Computed values

Within r²SCAN, Mg2CdOsO6 (space group R3) is found to have a calculated band gap with spin-orbit coupling of 0.00 eV.
Within r²SCAN, UNiZn (space group P-62m) is found to have a field gradient Vzz (Zn) of 2.59 ×10²¹ V/m², a field gradient's asymmetry (Zn) of 0.76, a quadrupole coupling size (Zn) of 7.63 MHz and a highest NQR line (Zn) of 2.10 MHz.
Within r²SCAN, MgPd6Zn (space group P4/mmm) is found to have a states at the Fermi level of 1.00 per eV per atom.
Within r²SCAN+U, Li3MnV(P2O7)2 (space group P1) is found to have a mean Bader charge (Li) of 0.91 e, a mean Bader charge (Mn) of 1.61 e, a mean Bader charge (V) of 2.07 e, a mean Bader charge (P) of 3.88 e and a mean Bader charge (O) of -1.57 e.
BaSrAs2 (space group P-62m) was studied in r²SCAN+rVV10, where its quadrupole coupling size (Sr) equals 14.4 MHz and its highest NQR line (Sr) equals 2.39 MHz.
Within r²SCAN, NbNiGa (space group P63/mmc) is found to have a magnetic moment of 0.00 μB/atom.
MgHfCu2 (space group P4/mmm) was studied in r²SCAN, where its plasma frequency equals 5.34 eV, its rms Fermi velocity equals 6.23 ×10⁵ m/s, its resistivity times mean free path equals 11.4 ×10⁻¹⁶ Ω m², its lowest plasma frequency equals 5.32 eV, its highest plasma frequency equals 5.38 eV and its resistivity times mean free path along best axis equals 11.3 ×10⁻¹⁶ Ω m².
CaMnAs2 (space group P4/nmm) was studied in r²SCAN, where its field gradient Vzz (Ca) equals -0.51 ×10²¹ V/m², its field gradient's asymmetry (Ca) equals 0.00, its quadrupole coupling size (Ca) equals 0.507 MHz, its highest NQR line (Ca) equals 0.109 MHz, its field gradient Vzz (Mn) equals 1.86 ×10²¹ V/m² and its field gradient's asymmetry (Mn) equals 0.00.
La2Zn2Ga (space group C2/m) was studied in r²SCAN, where its shear modulus equals 25.3 GPa, its Young's modulus equals 65.5 GPa, its Poisson ratio equals 0.29, its density equals 6.49 g/cm³, its hydrostatic bulk modulus equals 52.2 GPa and its universal anisotropy index equals 1.1.
Sc9In2Al (space group P4/mmm) was studied in r²SCAN, where its elastic constant (C11) equals 113 GPa, its elastic constant (C12) equals 42.9 GPa, its elastic constant (C13) equals 42.8 GPa, its elastic constant (C33) equals 112 GPa, its elastic constant (C44) equals 51.0 GPa and its elastic constant (C66) equals 52.4 GPa.
La8IrGe2 (space group C2/m) was studied in r²SCAN, where its resistivity times mean free path along worst axis equals 83.3 ×10⁻¹⁶ Ω m².
Within r²SCAN, KAlH2 (space group Cmcm) is found to have a distance to the next valence band of 1.72 eV.